| compound | system | theory | remark | thermochemical threshold at 0 K [eV] |
|---|---|---|---|---|
| gas-phase dissociative electron attachment e⁻ + Au(CNMe) → Au + CNMe⁻ (as loosely held pieces) | CNMe: methyl isocyanide | ωB97M-V//ωB97X-D3(BJ) | not checked against measurements | 1.08 |
| dissociative ionization of gas-phase InH2(OH) by electron impact to give InH(OH)⁺ + H + 2e⁻ | - | B2GP-PLYP-D3(BJ)//ωB97X-D3(BJ) | not checked against measurements | 9.94 |
| dissociative electron ionisation of an isolated BCl2 molecule giving neutral BCl, Cl⁺ and 2 outgoing electrons | - | r²SCAN-D4//ωB97X-D3(BJ) | not checked against measurements | 16.93 |
| gas-phase dissociative ionization e⁻ + Si(NMe2)(OEt) → Si(OEt)⁺ + NMe2 + 2 e⁻ | - | ωB97M-V//ωB97X-D3(BJ) | not checked against measurements | 9.91 |
| dissociative electron attachment to gas-phase TeCl4 yielding TeCl3⁻ + Cl | - | B2GP-PLYP-D3(BJ)//ωB97X-D3(BJ) | not checked against measurements | -1.32 |
| the gas-phase dissociative ionization e⁻ + NbMe5 → NbMe4⁺ + CH3 + 2 e⁻ | - | PBE0-D3(BJ)//ωB97X-D3(BJ) | not checked against measurements | 7.95 |
| gas-phase dissociative ionization e⁻ + GeMe3(NHMe) → GeMe2(NHMe)⁺ + CH3 + 2 e⁻ | - | PBE0-D3(BJ)//ωB97X-D3(BJ) | not checked against measurements | 8.98 |
| gas-phase dissociative electron attachment e⁻ + InH2Et → InH2 + C2H5⁻ | - | PBE0-D3(BJ)//ωB97X-D3(BJ) | not checked against measurements | 2.77 |